Ge6HfMn6 [No. 191]; PET-OMat-S (machine-learned potential); atomic volume 14.1 Å³ per atom
PdSeTe [No. 156]; rev-vdW-DF2; atomic volume 22.9 Å³ per atom